Computed values

DFT-PBEsol gives CdHgSe2 in R3m, No. 160 a C44 of 12.59 GPa, a Poisson's ratio (Voigt–Reuss–Hill average) of 0.371, a longitudinal sound velocity v_l (polycrystalline) of 3.228 km s⁻¹, a transverse acoustic velocity v_T in polycrystalline form of 1.460 km s⁻¹ and a θ_D^el of 160.3 K.
PET-OMat-S (machine-learned potential) predicts that Al3AsSb2 in I-4m2 has a C44 of 40.36 GPa, a Poisson's ratio (Voigt–Reuss–Hill average) of 0.254, a Vickers hardness predicted by an empirical model of 4.760 GPa, a longitudinal sound velocity v_l (polycrystalline) of 4.913 km s⁻¹, a transverse acoustic velocity v_T in polycrystalline form of 2.820 km s⁻¹ and a θ_D^el of 307.5 K.
PET-OMAD-S (machine-learned potential) gives AgAl3 in R-3m, No. 166 a C44 of 41.37 GPa, a Poisson's ratio (Voigt–Reuss–Hill average) of 0.321, a longitudinal sound velocity v_l (polycrystalline) of 5.301 km s⁻¹, a transverse acoustic velocity v_T in polycrystalline form of 2.722 km s⁻¹ and a θ_D^el of 358.9 K.
DFT-PBE predicts that lutetium monosulfide (LuS) in Fm-3m, No. 225 (lattice fixed to that of LaS) has a C44 of 2.70 GPa, a Poisson's ratio (Voigt–Reuss–Hill average) of 0.379, a longitudinal sound velocity v_l (polycrystalline) of 1.803 km s⁻¹, a transverse acoustic velocity v_T in polycrystalline form of 0.797 km s⁻¹ and a θ_D^el of 90.88 K.
PET-OMAD-S (machine-learned potential) predicts that ε-zirconium dihydride in I4/mmm, No. 139 (pressurized to 10 GPa) has a C44 of 36.07 GPa, a Poisson's ratio (Voigt–Reuss–Hill average) of 0.400, a longitudinal sound velocity v_l (polycrystalline) of 5.885 km s⁻¹, a transverse acoustic velocity v_T in polycrystalline form of 2.402 km s⁻¹ and a θ_D^el of 398.8 K.
PET-OMat-S (machine-learned potential) gives Ru3TaTi2 in P4/mmm, No. 123 a C44 of 87.33 GPa, a Poisson's ratio (Voigt–Reuss–Hill average) of 0.320, a longitudinal sound velocity v_l (polycrystalline) of 5.630 km s⁻¹, a transverse acoustic velocity v_T in polycrystalline form of 2.899 km s⁻¹ and a θ_D^el of 391.4 K.
PET-OMAD-S (machine-learned potential) predicts that Sr2NI in R-3m has a C44 of 21.48 GPa, a Poisson's ratio (Voigt–Reuss–Hill average) of 0.248, a longitudinal sound velocity v_l (polycrystalline) of 3.950 km s⁻¹, a transverse acoustic velocity v_T in polycrystalline form of 2.286 km s⁻¹ and a θ_D^el of 254.9 K.
PET-OMat-S (machine-learned potential) predicts that zinc germanium nitride (ZnGeN2) in R-3m, No. 166 has a C44 of 23.35 GPa, a Poisson's ratio (Voigt–Reuss–Hill average) of 0.341, a longitudinal sound velocity v_l (polycrystalline) of 6.378 km s⁻¹, a transverse acoustic velocity v_T in polycrystalline form of 3.132 km s⁻¹ and a θ_D^el of 488.4 K.
PET-OMAD-S (machine-learned potential) gives Li2CuSb in P63/mmc a C44 of 16.46 GPa, a Poisson's ratio (Voigt–Reuss–Hill average) of 0.231, a longitudinal sound velocity v_l (polycrystalline) of 4.237 km s⁻¹, a transverse acoustic velocity v_T in polycrystalline form of 2.506 km s⁻¹ and a θ_D^el of 317.4 K.
DFT-PBEsol predicts that NbRh3 in Pm-3m, No. 221 has a C44 of 203.4 GPa, a Poisson's ratio (Voigt–Reuss–Hill average) of 0.254, a longitudinal sound velocity v_l (polycrystalline) of 6.572 km s⁻¹, a transverse acoustic velocity v_T in polycrystalline form of 3.775 km s⁻¹ and a θ_D^el of 515.5 K.
PET-OMat-S (machine-learned potential) gives AuGaO2 in R-3m, No. 166 a C44 of 30.24 GPa, a Poisson's ratio (Voigt–Reuss–Hill average) of 0.337, a longitudinal sound velocity v_l (polycrystalline) of 4.760 km s⁻¹, a transverse acoustic velocity v_T in polycrystalline form of 2.360 km s⁻¹ and a θ_D^el of 339.5 K.
DFT-PBEsol predicts that NaPZn in F-43m, No. 216 has a C44 of 11.29 GPa, a Poisson's ratio (Voigt–Reuss–Hill average) of 0.340, a longitudinal sound velocity v_l (polycrystalline) of 4.779 km s⁻¹, a transverse acoustic velocity v_T in polycrystalline form of 2.353 km s⁻¹ and a θ_D^el of 297.5 K.
DFT-PBE predicts that AuGa2 in Fm-3m, No. 225 has a C44 of 21.59 GPa, a Poisson's ratio (Voigt–Reuss–Hill average) of 0.391, a longitudinal sound velocity v_l (polycrystalline) of 3.085 km s⁻¹, a transverse acoustic velocity v_T in polycrystalline form of 1.304 km s⁻¹ and a θ_D^el of 161.7 K. Experimentally, AuGa2 (Fm-3m) has a Debye temperature of 196 K (fluorite).
PET-OMAD-S (machine-learned potential) predicts that Al5Mo in P6322, No. 182 has a C44 of 99.51 GPa, a Poisson's ratio (Voigt–Reuss–Hill average) of 0.205, a longitudinal sound velocity v_l (polycrystalline) of 7.714 km s⁻¹, a transverse acoustic velocity v_T in polycrystalline form of 4.701 km s⁻¹ and a θ_D^el of 625.0 K.
PET-OMAD-S (machine-learned potential) predicts that ditantalum silicide (Ta2Si) in I4/mcm, No. 140 has a C44 of 109.5 GPa, a Poisson's ratio (Voigt–Reuss–Hill average) of 0.295, a longitudinal sound velocity v_l (polycrystalline) of 4.790 km s⁻¹, a transverse acoustic velocity v_T in polycrystalline form of 2.582 km s⁻¹ and a θ_D^el of 341.8 K.
DFT (LDA) predicts that rock-salt lanthanum phosphide in Fm-3m, No. 225 (pressurized to 8 GPa) has a C44 of 28.47 GPa, a Poisson's ratio (Voigt–Reuss–Hill average) of 0.299, a longitudinal sound velocity v_l (polycrystalline) of 5.556 km s⁻¹, a transverse acoustic velocity v_T in polycrystalline form of 2.973 km s⁻¹ and a θ_D^el of 342.2 K.